Task: estimate the Boltzmann equation in r2SCAN+rVV10 result for ReTeS (F4̄3m, #216) (temperature: 300).
Answer: isotropic average of the lattice thermal conductivity tensor at 300 K (Boltzmann transport, r2SCAN meta-GGA) 13.09 W/(m·K), minimum over directions of the lattice thermal conductivity κ_l at 300 K from r2SCAN Boltzmann transport 13.09 W/(m·K), ratio of largest to smallest principal lattice thermal conductivity at 300 K from the phonon Boltzmann equation at the r²SCAN level 1.00, average relative linewidth ⟨Γ/ω⟩ at 300 K from the r2SCAN phonon Boltzmann equation 0.30 % and relative coherence contribution to the lattice thermal conductivity at 300 K (BTE, r2SCAN) 1.00 %

Task: estimate the DFT-r2SCAN result for MgSnSbAs (I2₁2₁2₁, #24).
Answer: ΔE_f -0.3 eV per atom

Q: What does phonons alone in r2SCAN, at 300 K give for Zr4Si7 (P-4m2)?
A: The mean free path of conduction electrons at 300 K with the r2SCAN meta-GGA is 10.2 nm.

Q: What does DFT-PBEsol give for Mo4Ga3Al17 (C2)?
A: The ρ_calc is 4.80 g/cm³, the decomposition energy ΔE_d (compound minus competing phases) is -1 meV/atom and the DOS at the Fermi level is 0.17 per eV per atom.

Task: estimate the DFT-r2SCAN result for Al₂Rh₄O₉ (P321, #150) (temperature: 300).
Answer: κ_L along c at 300 K (r2SCAN-BTE) 17.52 W/(m·K)

Task: estimate the DFT-r2SCAN result for the K₂BiNbO₆ (210) surface (Fm3̄m, #225).
Answer: γ_surf 0.7 J/m2

Task: estimate the DFT-r2SCAN result for YSc₃B₈ (P6/mmm, #191).
Answer: ρ_calc 4.07 g/cm³, decomposition energy ΔE_d (compound minus competing phases) 11 meV/atom, atomisation energy per atom 6.29 eV per atom and DOS at the Fermi level 0.28 per eV per atom

Task: estimate the DD-RSH-CAM with spin-orbit coupling result for rhombohedral barium titanium oxide (R3m, #160).
Answer: calculated bandgap energy 5.0 eV
As measured, BaTiO3 (tetragonal, P4mm) has a band gap of 3.3 eV.

Q: What does Boltzmann equation in PET-MAD, on a structure that the potential relaxed and DFT didn't give for Ru₃RhSb₉Te₃ (R3, #146) (temperature: 300, grain: 50)?
A: The average lattice thermal conductivity at 300 K from the Boltzmann transport equation with a machine-learned potential is 10.98 W/(m·K), the MLIP-BTE lattice thermal conductivity κ_L in the best-conducting direction at 300 K is 11.45 W/(m·K), the phonon thermal conductivity κ_ph in the direction where it is lowest, from the Boltzmann equation with an ML potential at 300 K is 10.74 W/(m·K), the lattice thermal conductivity anisotropy ratio κ_max/κ_min at 300 K (BTE, machine-learned potential) is 1.07, the isotopically pure mean κ_L at 300 K (MLIP, BTE) is 11.16 W/(m·K) and the average phonon broadening relative to mode frequency at 300 K from the BTE with a machine-learning force field is 0.36 %.

Q: What does r2SCAN's bands fitted to HSE06's (with spin-orbit coupling) give for ordered SnTe₀.₂S₀.₈ (Cmc2₁, #36) (temperature: 600, bands: hse06, carriers: holes, doping: 19)?
A: The E_g of the adopted band structure in HSE06 with spin-orbit interaction is 1.44 eV.

Q: What does DFT-r2SCAN give for LiBe2AlS4 (I-4) (temperature: 300, grain: 20)?
A: The κ_L along c at 300 K (r2SCAN-BTE) is 35.27 W/(m·K).

Q: What does DFT-r2SCAN give for the Mg₂GaSbN₄ (010) surface (Pmn2₁, #31)?
A: The VBM depth below vacuum is 4.9 eV.

Task: estimate the r2SCAN+rVV10 result for AgAuSiSe₃ (Cc, #9) (temperature: 300).
Answer: κ_L along c at 300 K (r2SCAN-BTE) 0.92 W/(m·K)

Q: What does HSE06 with spin-orbit coupling where it matters, at 300 K give for Ag2Nb3S5F (P63cm) (carriers: both)?
A: The conduction-band DOS effective mass from HSE06 is 0.91 m0 and the HSE06 hole DOS mass is 0.98 m0.

Q: What does DFT-HSE06 give for CuAlSi₂As₄ (I4̄, #82) (temperature: 300)?
A: The κ_L,c (300 K, BTE, HSE06) is 26.92 W/(m·K).

Task: estimate the DFT-r2SCAN result for Ta₃W (Pm3̄n, #223).
Answer: bulk modulus 228 GPa

Task: estimate the r2SCAN+rVV10 result for KBaSr₂Sc₂W₂O₁₂ (P4̄m2, #115).
Answer: ΔE_f -3.1 eV per atom

Q: What does r2SCAN+U, with HSE06's ε∞ give for copper(II) niobate (P2₁/c, #14)?
A: The frequency of the highest optical mode at the Γ point (LO–TO splitting included) is 891 1/cm and the static birefringence Δn(0) is 1.21.

Q: What does DFT-PBEsol give for Hf₃Ir₄Al (P4/mmm, #123)?
A: The average volume per atom is 16 Å³/atom.

Task: estimate the DFT-r2SCAN result for LiPd₂Be₁₃B₂ (P6̄m2, #187).
Answer: net magnetic moment μ 0.0 μ_B/atom

Q: What does DFT-HSE06 give for AgScV₂Te₄ (P2₁/m, #11)?
A: The net magnetic moment μ is 0.0 μ_B/atom.

Task: estimate the DFT-r2SCAN result for trimanganese silicide (Fm3̄m, #225).
Answer: ΔE_f -0.2 eV per atom
When it is measured, the formation enthalpy is -137 kJ/mol (298 K).

Q: What does DFT-r2SCAN give for TlAuS (Pmma)?
A: The shear modulus is 5 GPa and the Young's modulus (Y) is 14 GPa.

Task: estimate the r2SCAN+rVV10 result for tungsten(IV) oxide (P6₃/mmc, #194).
Answer: net magnetic moment μ 0.0 μ_B/atom

Q: What does DFT-r2SCAN give for the vanadium hemicarbide (101) surface (Pnma, #62)?
A: The work function is 3.8 eV.

Task: estimate the DFT-HSE06 result for PbTi₃O₇ (Cm, #8).
Answer: average volume per atom 12 Å³/atom

Task: estimate the DFT-HSE06 result for AlIrO₃ (P6₃/mmc, #194).
Answer: ΔE_f -1.9 eV per atom

Q: What does DFT-HSE06 give for Mg₃H₄O (Cmcm, #63)?
A: The calculated minimum direct band gap is 5.45 eV.

Q: What does r2SCAN, with independent particles give for Sc₃Os₃Ge₂B (P6̄2m, #189) (gap: HSE06, wavelength: 365, period: 100, width: 30, height: 120)?
A: The index of refraction of the film at 365 nm is 3.79 and the thin-film extinction coefficient (k) at λ = 365 nm is 2.70.

Task: estimate the r2SCAN+U with independent particles and r2SCAN+U's gap result for CuO (C2/c) (gap: own, wavelength: 589, thickness: 30).
Answer: polarization anisotropy of the absorption onset 0.09 eV, α(589 nm) 16.76 per μm, maximum theoretical power conversion efficiency (PCE) of a solar absorber layer 30 nm thick 13.5 % and independent-particle electronic dielectric constant 7.42

Q: What does DFT-r2SCAN give for anatase-type tin(IV) oxide (I4₁/amd, #141)?
A: The ρ_calc is 6.13 g/cm³, the decomposition energy ΔE_d (compound minus competing phases) is 86 meV/atom and the atomisation energy per atom is 4.76 eV per atom.
In experiments on SnO2 (P42/mnm), the density is 6.99 g/cm³. In experiments on SnO2 (tetragonal, P42/mnm), the cohesive energy is 4.77 eV per atom (atomization enthalpy at 298 K, thermochemical cycle).

Task: estimate the r2SCAN, with independent particles result for Lu2Ir5InB2 (Cmmm).
Answer: thin-film extinction coefficient (k) at λ = 193 nm 1.98, index of refraction of the film at 193 nm 2.14 and thickness giving an optical density (OD) of 3 at a wavelength of 193 nm 53 nm